Task: estimate the transition-state theory on r²SCAN+rVV10 result for the reaction MoO2Cl2 → MoO2Cl2* (between the inhibitors) at a full inhibitor layer of butanethiol (bound by BuSH → C4H9S* + ½ H2; 5.9 per nm²), less one molecule per cell, on pristine Mo(110) (1.54 nm² supercell, gas pressure 10 Pa) (remark: not checked against measurements; from a constrained structure, not a true saddle; the adsorbed precursor is ionized, so this holds only at about one per cell; the top may be a constrained point on the way into the layer; with estimated vibrations).
Answer: common logarithm of the net per-site reaction rate in s⁻¹ at 250 °C, competition from other reactions ignored 3.9, common logarithm of the net per-site reaction rate in s⁻¹ at 400 °C, competition from other reactions ignored 3.1 and common logarithm of the net per-site reaction rate in s⁻¹ at 550 °C, competition from other reactions ignored 2.6

Q: What does rev-vdW-DF2//r²SCAN+rVV10 give for an inhibitor layer of (dimethylamino)dimethyl(octyl)silane (bound by SiMe2(nOct)(NMe2) → SiC12H28N* + ½ H2) on clean TiN(100) surface (1.78 nm² of surface per supercell) (remark: r2SCAN+rVV10 missed its lab check on layers' densities and losses; this layer may not form)?
A: The reaction energy per added molecule from 0 to 0.6 per nm² is -0.84 eV.

Task: estimate the transition-state theory on ωB97M-V//r²SCAN+rVV10 result for the reaction O-H* + MoO2(acac)2 → O-MoO2(acac)* + Hacac (MoO2(acac)2 = bis(acetylacetonato)dioxomolybdenum) at a full inhibitor layer of (dimethylamino)trimethylsilane (bound by SiMe3(NMe2) + H* → SiC3H9* + C2H7N; 2.7 per nm²) on non-crystalline Al<sub>2</sub>O<sub>3</sub> with 7.2 surface OH groups per square nanometer (1.11 nm² supercell, gas pressure 10 Pa) (remark: not checked against measurements; from a constrained structure, not a true saddle; one patch of a glass that a learned potential made; the slab has a lower form; the true top may be higher; with estimated vibrations).
Answer: Arrhenius activation energy for reaction from the adsorbed state (250 °C) 1.27 eV, log10(k/s⁻¹) from the adsorbed state at 250 °C -2.1, log10 of the backward rate constant (s⁻¹) at 250 °C 1.0 and log10 of the reactive sticking probability at 250 °C -12.2

Task: estimate the r²SCAN+rVV10 result for the reaction O-[C3H9Si]* + ZnEt2 → O-ZnEt* + [C3H9Si]Et (ZnEt2 = diethylzinc) at a full inhibitor layer of (dimethylamino)trimethylsilane (bound by SiMe3(NMe2) + H* → SiC3H9* + C2H7N; 2.5 per nm²), less one molecule per cell, on non-crystalline HfO<sub>2</sub> with 6.7 surface OH groups per square nanometer (1.19 nm² of surface per supercell) (remark: one patch of a glass that a learned potential made).
Answer: reacting Si–C bond distance at the saddle point 2.45 Å, reacting Zn–O bond distance at the saddle point 2.04 Å, reacting Si–O bond distance at the saddle point 1.80 Å and reacting Zn–C bond distance at the saddle point 2.12 Å

Task: estimate the r²SCAN+rVV10 result for the reaction Ir(acac)3 → C15H20IrO6* + H* (by C-H scission; Ir(acac)3 = tris(acetylacetonato)iridium) on pristine Ru(0001) (1.57 nm² of surface per supercell) (remark: this method missed its lab check on barriers; crowded by its periodic images; the adsorbed molecule has a nearly broken bond).
Answer: transition-state energy relative to the adsorbed state 1.23 eV

Q: What does transition-state theory on r²SCAN+rVV10 give for the reaction C3H7O* → C3H6 + OH* at a full inhibitor layer of isopropanol (bound by iPrOH → C3H7O* + ½ H2; 4.0 per nm²) on bare W(110) (1.48 nm² cell) (remark: this method missed its lab check on layers' densities and losses; with estimated vibrations)?
A: The forward Arrhenius activation energy at 250 °C is 0.95 eV, the log10 of the forward Arrhenius prefactor in s⁻¹ at 250 °C is 13.5, the common logarithm of the forward-reaction rate coefficient in s⁻¹ at 250 °C is 4.3 and the log10 of the backward rate constant (s⁻¹) at 250 °C is 7.3.

Q: What does transition-state theory on ωB97M-V//r²SCAN+rVV10 give for the reaction [C8H18O3P]* + Mo(CO)6 → [C8H18O3P]Mo(CO)5* + CO at a full inhibitor layer of octylphosphonic acid (bound by OctPO3H2 + NH2* → PC8H18O3* + NH3; 4.3 per nm²), less one molecule per cell, on amorphous Si<sub>3</sub>N<sub>4</sub> with surface densities of 4.3 NH<sub>2</sub> and 4.3 NH per nm² (1.16 nm² supercell, gas pressure 10 Pa) (remark: not checked against measurements; its edge-sharing tetrahedra may be unusually reactive; one patch of a glass that a learned potential made; the reference layer relaxed to a lower form; the slab has a lower form; with estimated vibrations)?
A: The common logarithm of the net per-site reaction rate in s⁻¹ at 150 °C, competition from other reactions ignored is -15.7, the common logarithm of the net per-site reaction rate in s⁻¹ at 250 °C, competition from other reactions ignored is -12.8 and the common logarithm of the net per-site reaction rate in s⁻¹ at 350 °C, competition from other reactions ignored is -10.7.

Task: estimate the rev-vdW-DF2//r²SCAN+rVV10 result for the reaction Mo(cht)(CO)2* + H2 → Mo(cht)(CO)2(H2) (which leaves the surface) on Cu2O(100) with 5.6 bridging OH per nm² (a model of copper's native oxide), carrying the product of Mo(cht)(CO)3 → Mo(cht)(CO)2* + CO (1.43 nm² cell) (remark: not checked against measurements; the reference surface relaxed to a lower form).
Answer: transition-state energy relative to the adsorbed state 0.81 eV, ΔE‡ relative to the separated reactants 0.72 eV, reaction energy before product desorption, relative to the separated reactants 0.21 eV, reaction energy from the separated reactants to the separated products 0.86 eV and desorption energy of the gaseous by-product 0.65 eV

Q: What does r²SCAN+rVV10 give for the reaction Hf(OiPr)4 → C12H27HfO4* + H* (by C-H scission; Hf(OiPr)4 = tetraisopropoxohafnium) on pristine Co(0001) (1.47 nm² of surface per supercell) (remark: this method missed its lab check on barriers)?
A: The transition-state energy relative to the adsorbed state is 0.89 eV and the ΔE‡ relative to the separated reactants is -1.74 eV.

Task: estimate the transition-state theory on rev-vdW-DF2//r²SCAN+rVV10 result for the reaction MoO2(acac)2 → C10H13MoO6* + H* (by C-H scission, with the H going to the surface's N; MoO2(acac)2 = bis(acetylacetonato)dioxomolybdenum) on distorted bare cubic TaN(100) surface (1.54 nm² supercell, gas pressure 10 Pa) (remark: this method missed its lab check on sticking probabilities; a structure isn't fully relaxed; crowded by its periodic images; its electronic state is in doubt; other bonds change too; the adsorbed molecule has a nearly broken bond; the ideal slab's distortion is peculiar to this cell; the product can fall back, so it assumes a further step that takes 1 s; with estimated vibrations).
Answer: common logarithm of the net per-site reaction rate in s⁻¹ at 150 °C, competition from other reactions ignored -5.8, common logarithm of the net per-site reaction rate in s⁻¹ at 250 °C, competition from other reactions ignored -4.9, common logarithm of the net per-site reaction rate in s⁻¹ at 350 °C, competition from other reactions ignored -4.2 and common logarithm of the net per-site reaction rate in s⁻¹ at 450 °C, competition from other reactions ignored -3.7

Q: What does transition-state theory on r²SCAN+rVV10 give for the reaction O-H* + Y(MeCp)3 → O-Y(MeCp)2* + MeCpH (Y(MeCp)3 = tris(methylcyclopentadienyl)yttrium) at a full inhibitor layer of (dimethylamino)trimethylsilane (bound by SiMe3(NMe2) + H* → SiC3H9* + C2H7N; 2.8 per nm²), less one molecule per cell, on non-crystalline SiO<sub>2</sub> with 4.1 surface OH groups per square nanometer (1.45 nm² supercell, gas pressure 10 Pa) (remark: not checked against measurements; one patch of a glass that a learned potential made; the slab has a lower form; with estimated vibrations)?
A: The Arrhenius activation energy for reaction from the adsorbed state (250 °C) is 0.76 eV, the log10 of the prefactor of the reaction from the adsorbed state in s⁻¹ at 250 °C is 11.1, the log10(k/s⁻¹) from the adsorbed state at 250 °C is 3.8, the log10 of the backward rate constant (s⁻¹) at 250 °C is 6.4 and the log10 of the reactive sticking probability at 250 °C is -6.5.

Q: What does transition-state theory on optB88-vdW//r²SCAN+rVV10 (no better than guessing on published processes) give for the initial uptake of Si(NCO)4 with no inhibitor on bare Cu(111) versus amorphous Si3N4 with 4.3 NH2 and 4.3 NH per nm² (precursor at 10 Pa) (remark: r2SCAN+rVV10 missed its lab check on sticking probabilities; first steps on ideal surfaces, not a film's selectivity; one patch of a glass that a learned potential made; the limits are for a further step that takes 1 s or no time; the slab has a lower form; this approach missed its lab check on selectivity; uptake on Cu(111) may be too high)?
A: The lower bound on log10(r<sub>uptake</sub> on Cu(111) / r<sub>uptake</sub> on Si<sub>3</sub>N<sub>4</sub>) at 250 °C is -10.6, the lower bound on log10(r<sub>uptake</sub> on Cu(111) / r<sub>uptake</sub> on Si<sub>3</sub>N<sub>4</sub>) at 350 °C is -10.5, the upper bound on log10 of the uptake-rate ratio, Cu(111) to Si<sub>3</sub>N<sub>4</sub>, at 250 °C is -8.2 and the upper bound on log10 of the uptake-rate ratio, Cu(111) to Si<sub>3</sub>N<sub>4</sub>, at 350 °C is -6.5.

Task: estimate the transition-state theory on HSE06-D3(BJ)//r²SCAN+rVV10 result for the reaction Si-H* + Mo(PhEt)2 → Si-Mo(PhEt)(PhEt·H)* (Mo(PhEt)2 = bis(ethylbenzene)molybdenum) on 4H-SiC(0001) with 1 ML of H (one atop each surface Si) (0.98 nm² supercell, gas pressure 10 Pa) (remark: r2SCAN+rVV10 missed its lab check on sticking probabilities; a higher saddle may lie on the way; a lower path may exist; a structure isn't fully relaxed; crowded by its periodic images; on the hexagonally stacked one of this polytype's two terraces; other bonds change too; the product can fall back, so it assumes a further step that takes 1 s; with estimated vibrations).
Answer: common logarithm of the net per-site reaction rate in s⁻¹ at 150 °C, competition from other reactions ignored -37.0, common logarithm of the net per-site reaction rate in s⁻¹ at 250 °C, competition from other reactions ignored -32.6, common logarithm of the net per-site reaction rate in s⁻¹ at 350 °C, competition from other reactions ignored -29.5 and common logarithm of the net per-site reaction rate in s⁻¹ at 450 °C, competition from other reactions ignored -27.4

Q: What does rev-vdW-DF2//r²SCAN+rVV10 give for tricarbonyl(trimethylenemethane)ruthenium adsorbed on a full inhibitor layer of butanethiol (bound by BuSH + OH* → C4H9S* + H2O; 5.7 per nm²) on wurtzite-structure (B4) CoO(0001) with 5.7 bridging OH per nm², standing in for the native oxide of cobalt (1.40 nm² of surface per supercell) (remark: not checked against measurements; this method nearly closes the oxide's gap)?
A: The non-dissociative adsorption energy (negative if bound) is -0.32 eV.

Task: estimate the transition-state theory on rev-vdW-DF2//r²SCAN+rVV10 result for the reaction BuSH → SBu* + H* (by S-H scission; BuSH = butanethiol) on clean NiAl(110) surface (0.92 nm² supercell, gas pressure 10 Pa) (remark: this method missed its lab check on sticking probabilities; an unconfirmed saddle; with estimated vibrations).
Answer: Arrhenius activation energy for reaction from the adsorbed state (250 °C) 0.22 eV, log10(k/s⁻¹) from the adsorbed state at 250 °C 10.8, log10 of the backward rate constant (s⁻¹) at 250 °C 2.8 and log10 of the reactive sticking probability at 250 °C -0.2

Q: What does RPBE//r²SCAN+rVV10 give for H2O adsorbed on a full inhibitor layer of thiophene (bound by thiophene → C4H3S* + ½ H2; 4.7 per nm²) on pristine Cu(111) (1.48 nm² of surface per supercell) (remark: r2SCAN+rVV10 missed its lab check on layers' densities and losses; includes a rearrangement of the surface; the reference surface relaxed to a lower form)?
A: The non-dissociative adsorption energy (negative if bound) is 0.04 eV.